First-principles data

Calculations on PtPdGeSi in Pmc2_1, #26 (uniaxially strained by +1.6% along [001]) with DFT-PBE yield a density of states within about 0.2 eV of the Fermi level of 0.249 states/eV per atom.
With DFT-PBE, we obtain for CdZnPbO4 in Pmma, #51 (remark: without LO-TO splitting) a top optical phonon of 557 cm⁻¹.
Calculations on ZrCrN2 in P4/mmm, #123 with DFT-PBE yield a density of 6.526 g/cm³, a mean distance to the nearest neighbour of 2.203 Å, a lattice constant a of 3.145 Å, a lattice constant c of 4.406 Å and a mean distance from the Cr site to its 6 nearest neighbours of 2.217 Å.
Calculations on NaSbF4 in R-3m, #166 with DFT (LDA) yield an elastic constant C33 of 72.54 GPa, an elastic constant C44 of 26.75 GPa, a Poisson's ratio (Hill average) of 0.306, a longitudinal speed of sound in a polycrystal of 4.692 km/s, a transverse speed of sound in a polycrystal of 2.479 km/s and an elastic Debye temperature of 347.6 K.
With DFT-PBE, we obtain for RuNiGe2 in P4/mmm (+1.5% biaxial strain in the (001) plane) a density of states within about 0.2 eV of the Fermi level of 0.608 states/eV per atom, an energy relative to the unstrained cell of 3.242 meV/atom and a mean in-plane stress, positive in tension of 2.750 GPa.
With DFT-PBE, we obtain for V3CrP3 in C2/m a lattice constant a of 13.29 Å, a lattice constant b of 3.145 Å, a lattice constant c of 8.724 Å and a β of the conventional cell of 98.70 °.
With rev-vdW-DF2, we obtain for PbZrBr6 in P312 a bulk modulus of 11 GPa.
Calculations on CoCd8In3 in P6_3mc, #186 with DFT-PBE yield a largest spin moment on one atom of 0.110 μB.
Calculations on TaNb2AsO10 in Pm, #6 (uniaxially strained by -2% along [010]) with DFT-r2SCAN yield a hole mass (harmonic mean over directions) of 1.792 m_e, an energy relative to the unstrained cell of 3.836 meV/atom and a uniaxial stress, positive in tension of -4.440 GPa.
With DFT (LDA), we obtain for Pt2NiCd in C2/m, #12 ((010) plane strained biaxially by +0.5%) a volume of 14.5 Å³ per atom.
Calculations on Sr2HfSiO6 in P4/mmm (at 5 GPa) with revPBE (remark: doubtful) yield a mean electron mass of 0.48 electron masses.
With MACE-MPA-0 (machine-learned potential), we obtain for Bi2InGaO6 in P-6m2 an elastic constant C44 of 69.71 GPa, a Poisson's ratio (Hill average) of 0.350, a longitudinal speed of sound in a polycrystal of 4.964 km/s, a transverse speed of sound in a polycrystal of 2.384 km/s and an elastic Debye temperature of 325.6 K.
Calculations on Hf2Mo5N7 in C2/m, #12 with DFT-PBE yield a lowest optical phonon at the zone centre (negative if imaginary) of -101.5 cm⁻¹.
With HSE06@PBE, we obtain for NaBr2Cl in P4/mmm a computed band gap of 2.31 eV.
With DFT-r2SCAN, we obtain for NbWTi2O8 in Pm (-1.5% biaxial strain in the (001) plane) a lattice constant a of 4.692 Å, a lattice constant b of 2.856 Å, a lattice constant c of 9.692 Å, a density of 6.399 g/cm³, a mean distance to the nearest neighbour of 1.944 Å and a shortest distance from W to its first shell of neighbours of 1.925 Å.
With MACE-MPA-0 (machine-learned potential), we obtain for YLuSi2O7 in C2/m, #12 a shear modulus (Hill average) of 63.52 GPa, a Young's modulus (Hill average) of 165.8 GPa, a highest zone-centre vibration of the computed cell of 1050 cm⁻¹, an energy relative to the C2 order of 0.894 meV/atom, a Poisson's ratio (Hill average) of 0.305 and a longitudinal speed of sound in a polycrystal of 6.741 km/s.
Calculations on GeSi7C8 in P3m1 with PET-OMat-S (machine-learned potential) (remark: without LO-TO splitting) yield a top optical phonon of 904 cm⁻¹.
Calculations on Na2PbClF6 in Fm-3m, #225 with PET-MAD-S 1.6 (machine-learned potential) (remark: without LO-TO splitting) yield a top optical phonon of 490 cm⁻¹.
With MACE-MPA-0+D3(BJ) (machine-learned potential), we obtain for ordered SrHf0.5Zr0.5O3 in P4/m, #83 a volume of 13.9 Å³ per atom.
With DFT-PBE, we obtain for 3C-AlN (remark: doubtful: it includes the strain energy of another functional's geometry) an energy relative to the wurtzite structure of 22.53 meV/atom.
Calculations on Bi4S3Te3 in C2/m (at 3 GPa) with PET-OMat-S+D3(BJ) (machine-learned potential) yield a volume of 28.3 Å³ per atom.
With DFT-PBE, we obtain for FeAg3 in Pm-3m, #221 (remark: not the ground state) a density of states within about 0.2 eV of the Fermi level of 1.432 states/eV per atom, a mean Fermi velocity of 2.348 10⁵ m/s, a spin polarisation near the Fermi level of -76.53 % and a largest spin moment on one atom of 3.006 μB.
With DFT-PBE, we obtain for TiSiC2 in Cm, #8 ((001) plane strained biaxially by -0.8%) a longest distance from C to its first shell of neighbours of 2.069 Å and a strain normal to the (001) plane of 0.612 %.
Calculations on CdZn5O6 in P3m1 with DFT-PBE yield a volume of 13.1 Å³ per atom.